Computed values

Q: What does r2SCAN meta-GGA give for Ca2Mg(CO3)3 (space group P31c)?
A: The volumetric mass density is 2.80 g cm⁻³, the energy above the convex hull of competing phases is 12 meV atom⁻¹ and the crystal binding energy relative to isolated atoms is 5.97 eV/atom.

Q: What does r2SCAN meta-GGA give for cubic perovskite potassium magnesium trifluoride?
A: The volumetric mass density is 3.17 g cm⁻³, the energy above the convex hull of competing phases is -24 meV atom⁻¹ and the crystal binding energy relative to isolated atoms is 4.62 eV/atom.
Experimentally, KMgF3 (Pm-3m) has a density of 3.15 g/cm³ (perovskite).

Q: What does r2SCAN+rVV10 give for Ti5Te4 (space group I4/m)?
A: The volumetric mass density is 6.17 g cm⁻³, the energy above the convex hull of competing phases is -73 meV atom⁻¹, the crystal binding energy relative to isolated atoms is 4.64 eV/atom and the electronic density of states at the Fermi level N(E<sub>F</sub>) is 0.49 per eV per atom.

Task: estimate the r2SCAN meta-GGA result for cubic Pd<sub>16</sub>S<sub>7</sub> (space group No. 217).
Answer: volumetric mass density 8.82 g cm⁻³, energy above the convex hull of competing phases -3 meV atom⁻¹, crystal binding energy relative to isolated atoms 4.07 eV/atom and electronic density of states at the Fermi level N(E<sub>F</sub>) 0.68 per eV per atom

Q: What does r2SCAN+U give for monoclinic Fe<sub>2</sub>P<sub>3</sub>O<sub>10</sub> (space group No. 11)?
A: The volumetric mass density is 3.47 g cm⁻³ and the energy above the convex hull of competing phases is 8 meV atom⁻¹.

Q: What does r2SCAN meta-GGA give for CrGa4 (space group Im-3m)?
A: The volumetric mass density is 6.26 g cm⁻³, the energy above the convex hull of competing phases is -54 meV atom⁻¹, the crystal binding energy relative to isolated atoms is 3.07 eV/atom and the electronic density of states at the Fermi level N(E<sub>F</sub>) is 0.08 per eV per atom.

Task: estimate the r2SCAN meta-GGA result for triclinic Ti<sub>15</sub>VO<sub>24</sub> (space group No. 1).
Answer: volumetric mass density 4.65 g cm⁻³, energy above the convex hull of competing phases 2 meV atom⁻¹ and crystal binding energy relative to isolated atoms 6.72 eV/atom

Task: estimate the r2SCAN meta-GGA result for TiAl3-type VPt<sub>3</sub>.
Answer: volumetric mass density 17.91 g cm⁻³, energy above the convex hull of competing phases 5 meV atom⁻¹, crystal binding energy relative to isolated atoms 5.92 eV/atom and electronic density of states at the Fermi level N(E<sub>F</sub>) 0.72 per eV per atom

Task: estimate the r2SCAN meta-GGA result for orthorhombic KSc<sub>2</sub>F<sub>7</sub> (space group No. 65).
Answer: volumetric mass density 3.11 g cm⁻³, energy above the convex hull of competing phases -23 meV atom⁻¹ and crystal binding energy relative to isolated atoms 5.57 eV/atom

Q: What does r2SCAN meta-GGA give for GaSiO3 (space group P1)?
A: The volumetric mass density is 3.25 g cm⁻³, the energy above the convex hull of competing phases is 113 meV atom⁻¹ and the crystal binding energy relative to isolated atoms is 5.61 eV/atom.

Task: estimate the r2SCAN meta-GGA result for V (space group Im-3m) (no spin).
Answer: volumetric mass density 6.38 g cm⁻³, crystal binding energy relative to isolated atoms 4.67 eV/atom and electronic density of states at the Fermi level N(E<sub>F</sub>) 1.67 per eV per atom
As measured, V (Im-3m) has a cohesive energy of 5.28 eV per atom (heat of sublimation). As measured, V (bcc, Im-3m) has a density of 5.96 g/cm³ (298 K).

Task: estimate the r2SCAN meta-GGA result for monoclinic Fe<sub>6</sub>Al<sub>5</sub>Ge (space group No. 10).
Answer: volumetric mass density 5.85 g cm⁻³, energy above the convex hull of competing phases 68 meV atom⁻¹, crystal binding energy relative to isolated atoms 4.30 eV/atom and electronic density of states at the Fermi level N(E<sub>F</sub>) 0.41 per eV per atom

Q: What does r2SCAN+rVV10 give for orthorhombic AgSbTe (space group No. 62)?
A: The volumetric mass density is 6.04 g cm⁻³, the energy above the convex hull of competing phases is 62 meV atom⁻¹ and the crystal binding energy relative to isolated atoms is 2.82 eV/atom.

Q: What does r2SCAN meta-GGA give for cubic La<sub>12</sub>Co<sub>6</sub>Ge (space group No. 204)?
A: The volumetric mass density is 6.71 g cm⁻³, the energy above the convex hull of competing phases is 93 meV atom⁻¹, the crystal binding energy relative to isolated atoms is 4.26 eV/atom and the electronic density of states at the Fermi level N(E<sub>F</sub>) is 0.64 per eV per atom.

Q: What does r2SCAN meta-GGA give for tetragonal Fe<sub>2</sub>ReAl (space group No. 123)?
A: The volumetric mass density is 10.49 g cm⁻³, the energy above the convex hull of competing phases is 69 meV atom⁻¹, the crystal binding energy relative to isolated atoms is 5.26 eV/atom and the electronic density of states at the Fermi level N(E<sub>F</sub>) is 0.24 per eV per atom.

Q: What does r2SCAN meta-GGA give for orthorhombic Li<sub>2</sub>S<sub>2</sub>O<sub>7</sub> (space group No. 62)?
A: The volumetric mass density is 2.40 g cm⁻³, the energy above the convex hull of competing phases is -44 meV atom⁻¹ and the crystal binding energy relative to isolated atoms is 4.40 eV/atom.

Task: estimate the r2SCAN meta-GGA result for rhombohedral Ho<sub>2</sub>Fe<sub>3</sub>Al (space group No. 166).
Answer: volumetric mass density 8.53 g cm⁻³, energy above the convex hull of competing phases 27 meV atom⁻¹ and electronic density of states at the Fermi level N(E<sub>F</sub>) 0.70 per eV per atom

Task: estimate the r2SCAN+D4 result for monoclinic P<sub>4</sub>S<sub>6</sub> (tetraphosphorus hexasulfide) (space group No. 11).
Answer: volumetric mass density 2.20 g cm⁻³ and energy above the convex hull of competing phases 15 meV atom⁻¹

Task: estimate the r2SCAN+U+rVV10 result for orthorhombic CrOF (space group No. 31).
Answer: volumetric mass density 4.62 g cm⁻³ and energy above the convex hull of competing phases 50 meV atom⁻¹

Q: What does r2SCAN meta-GGA give for indium(III) antimonide-I?
A: The volumetric mass density is 5.58 g cm⁻³, the crystal binding energy relative to isolated atoms is 2.72 eV/atom and the electronic density of states at the Fermi level N(E<sub>F</sub>) is 0.001 per eV per atom.
As measured, InSb (F-43m) has a density of 5770 kg/m³ (cubic -43m) and a cohesive energy of 128 kcal/mol, or 2.78 eV per atom (zincblende).

Task: estimate the r2SCAN meta-GGA result for orthorhombic Sr<sub>2</sub>La<sub>2</sub>MgMnO<sub>8</sub> (space group No. 25).
Answer: volumetric mass density 5.92 g cm⁻³, energy above the convex hull of competing phases -16 meV atom⁻¹ and crystal binding energy relative to isolated atoms 5.94 eV/atom

Q: What does r2SCAN meta-GGA give for cubic MgTi<sub>3</sub>N (space group No. 221)?
A: The volumetric mass density is 4.14 g cm⁻³, the energy above the convex hull of competing phases is 97 meV atom⁻¹, the crystal binding energy relative to isolated atoms is 4.89 eV/atom and the electronic density of states at the Fermi level N(E<sub>F</sub>) is 0.59 per eV per atom.

Q: What does r2SCAN meta-GGA give for tetragonal Ca<sub>2</sub>SbH (space group No. 129)?
A: The volumetric mass density is 3.69 g cm⁻³, the energy above the convex hull of competing phases is 20 meV atom⁻¹ and the crystal binding energy relative to isolated atoms is 3.32 eV/atom.

Q: What does r2SCAN meta-GGA give for tetragonal ZrMoN (space group No. 129)?
A: The volumetric mass density is 8.27 g cm⁻³, the energy above the convex hull of competing phases is 25 meV atom⁻¹, the crystal binding energy relative to isolated atoms is 6.64 eV/atom and the electronic density of states at the Fermi level N(E<sub>F</sub>) is 0.39 per eV per atom.

Q: What does r2SCAN+U give for Ni2Ge3O8 (space group P21/c)?
A: The volumetric mass density is 5.37 g cm⁻³ and the energy above the convex hull of competing phases is 124 meV atom⁻¹.

Task: estimate the r2SCAN meta-GGA result for perovskite CaNbO<sub>3</sub>.
Answer: volumetric mass density 4.92 g cm⁻³, energy above the convex hull of competing phases 62 meV atom⁻¹, crystal binding energy relative to isolated atoms 6.47 eV/atom and electronic density of states at the Fermi level N(E<sub>F</sub>) 0.33 per eV per atom

Q: What does r2SCAN meta-GGA give for tetragonal GaIr<sub>2</sub>O<sub>6</sub> (space group No. 136)?
A: The volumetric mass density is 9.77 g cm⁻³, the energy above the convex hull of competing phases is -17 meV atom⁻¹, the crystal binding energy relative to isolated atoms is 5.03 eV/atom and the electronic density of states at the Fermi level N(E<sub>F</sub>) is 0.36 per eV per atom.

Task: estimate the r2SCAN meta-GGA result for tetragonal Y<sub>2</sub>Co<sub>3</sub>P<sub>4</sub> (space group No. 115).
Answer: volumetric mass density 5.94 g cm⁻³, energy above the convex hull of competing phases 53 meV atom⁻¹, crystal binding energy relative to isolated atoms 5.04 eV/atom and electronic density of states at the Fermi level N(E<sub>F</sub>) 0.37 per eV per atom

Q: What does r2SCAN meta-GGA give for monoclinic Th<sub>2</sub>B<sub>2</sub>C<sub>3</sub> (space group No. 12)?
A: The volumetric mass density is 9.00 g cm⁻³, the energy above the convex hull of competing phases is -24 meV atom⁻¹, the crystal binding energy relative to isolated atoms is 7.27 eV/atom and the electronic density of states at the Fermi level N(E<sub>F</sub>) is 0.16 per eV per atom.

Task: estimate the r2SCAN meta-GGA result for rhombohedral ordered In<sub>0.5</sub>Al<sub>0.5</sub>BO<sub>3</sub> (space group No. 148).
Answer: volumetric mass density 4.72 g cm⁻³, energy above the convex hull of competing phases -7 meV atom⁻¹ and crystal binding energy relative to isolated atoms 6.17 eV/atom

Task: estimate the r2SCAN+rVV10 result for La3Pb2Br2 (space group P-3m1) (no spin).
Answer: volumetric mass density 6.19 g cm⁻³, crystal binding energy relative to isolated atoms 4.41 eV/atom and electronic density of states at the Fermi level N(E<sub>F</sub>) 0.279 per eV per atom

Q: What does r2SCAN meta-GGA give for orthorhombic Tb<sub>2</sub>NiB<sub>10</sub> (space group No. 55)?
A: The volumetric mass density is 6.34 g cm⁻³, the energy above the convex hull of competing phases is -30 meV atom⁻¹ and the electronic density of states at the Fermi level N(E<sub>F</sub>) is 0.15 per eV per atom.